Calculated properties

antiparallel PtSe₂ homobilayer with the stacking sequence AbC CbA, under a vertical pressure of 2 GPa, sites lettered from the bottom, anions in capitals / optB86b-vdW (remark: not checked against measurements; sensitive to the choice of valence shells) / energy (enthalpy) with respect to AbC AcB stacking: 259.82 meV per unit cell / d_int (distance between the layers' facing atomic planes): 3.450 Å
amorphous Ga-Zn-O with Ga:Zn = 1:1, Zn atom (neighbours O at 1.93, 1.97 and 2.03 Å; nearest metal Ga at 2.77 Å; 1.91 Å from the defect) at an O vacancy (charge +1; the missing O was bonded to 2 Ga and 2 Zn; nearest metals Ga at 1.9 Å, Zn at 1.9 Å, Zn at 2.5 Å, Zn at 3.0 Å and Ga at 3.1 Å) / r2SCAN (remark: not checked against measurements; a learned potential made the glass; the isotropic part lacks core polarization; this form is never the stable one in HSE06) / isotropic ⁶⁷Zn hyperfine coupling constant: 134 MHz / smallest-magnitude principal value of the ⁶⁷Zn hyperfine tensor: 128 MHz / principal ⁶⁷Zn HFCC (middle in magnitude): 129 MHz / largest-magnitude ⁶⁷Zn A-tensor principal component: 145 MHz
amorphous InGaZnO4 of low density (5.53 g/cm³), O atom (bonded to 1 In, 1 Ga and 2 Zn; 2.92 Å from the defect) at an O vacancy holding one H (charge -1; as H on metal; the missing O was bonded to 3 In and 1 Zn; nearest metals In at 1.7 Å, Zn at 2.0 Å, In at 2.5 Å, In at 2.7 Å and In at 2.8 Å) / r2SCAN (remark: such values missed their lab check; a learned potential made the glass; it may ionize in a larger cell; metals trap two of the electrons, and in HSE06 such forms are almost never as stable as charge +1) / ¹⁷O NMR quadrupolar coupling parameter C_Q: -3.35 MHz / quadrupolar asymmetry: 0.25
gaseous Fe(CO)4, name: tetracarbonyliron / r2SCAN-D4//ωB97X-D3(BJ) (remark: not checked against measurements; a ground state's spin is unsure) / vertical ionization energy: 8.56 eV / electron affinity E(optimized neutral) − E(optimized anion): 2.58 eV
bare Si(100) in the p(2×2) buckled-dimer reconstruction, F atom (bonded to Ta; F-Ta 1.88 Å; one of 3 alike) of intact adsorbed TaF5, coverage 0.85 per nm² / r2SCAN ΔSCF on r2SCAN+rVV10 geometries (remark: not checked against measurements; partly dissociated, with a bond stretched by over 18%) / initial-state part of the F 1s shift (relative to F bonded to Ta in gaseous TaF5, 1.84 Å from its heavy neighbour): -0.70 eV
t-phase HfO₂ (P42/nmc) with 12.5% Gd (cation-site basis) and 3.12% compensating O vacancies (O-site basis), clamped to the polar phase's (111) plane at -2% biaxial strain, in its own lowest orientation, one quasi-random Hf28Gd4O62 cell / LDA (remark: not checked against measurements; the tetragonal cell is distorted, and is tetragonal only on average) / shortest cell edge in the pseudocubic setting: 5.050 Å / pseudocubic lattice parameter bpc, with apc ≤ bpc ≤ cpc: 5.054 Å / long-axis lattice parameter of the pseudocubic cell: 5.061 Å
amorphous HfF4, reaction Hf(HCOO)3* + F* → Hf vacancy + HfF(HCOO)3(g) at a top Hf atom (originally bonded to 6 F), 1.39 nm² cell / RPBE//r2SCAN+rVV10 (remark: not checked against measurements; one site of one small amorphous model) / energy change on desorption of the etch product: 0.74 eV
β-Si3N4 (P63/m), interstitial Pt, net spin 0 μB at charge +2 and 1 μB at charge +1 / HISS (remark: the spin is unsure) / ΔQ in the one-dimensional configuration coordinate diagram (+2/+1): 1.69 amu^½ Å / largest shift in atomic position between the relaxed +2 and +1 charge states: 0.19 Å
gas-phase DEA channel SiF₂(NH₂)₂ + e⁻ → SiF₂(NH₂) + NH₂⁻ / r2SCAN-D4//ωB97X-D3(BJ) (remark: not checked against measurements) / thermochemical threshold at 0 K: 4.19 eV
HCl adsorbed on Ru(0001) with an Cl precoverage of 6.9 nm⁻², 1.02 nm² cell / r2SCAN+rVV10//rev-vdW-DF2 (remark: the same calculation in rev-vdW-DF2 missed its lab check on clean surfaces; an adsorbed state may be short-lived; it binds differently on the clean surface) / change in E_ads with respect to the pristine surface (positive = less strongly bound): 0.27 eV
monoclinic hafnium(IV) oxide, vacancy-assisted diffusion of substitutional silicon on hafnium sites, path: the lowest for long-range travel along one line, charge -4 / HSE06 (remark: a rival form or path lies close; not checked against measurements) / volume of migration, defined as +∂Em/∂p: -11.3 Å³ / rate of change of the diffusion barrier with equibiaxial tensile strain in the (001) plane: 132 meV/% / strain coefficient of the migration energy under uniaxial tension along [100]: -27 meV/%
AuCu3-type YSn₃ (Pm-3m), r2SCAN structure / HSE06 + Boltzmann transport with a constant mean free path (remark: not checked against measurements) / transverse Lorentz-force magnetoresistance Δρ/ρ (mean over three axes, B × MFP = 100 T nm): 2.5 % / transverse Lorentz-force magnetoresistance Δρ/ρ (mean over three axes, B × MFP = 1000 T nm): 53 % / orbital Δρ∥/ρ0 averaged over three axes at Bℓ = 100 T·nm: 1.8 % / orbital Δρ∥/ρ0 averaged over three axes at Bℓ = 1000 T·nm: 25 %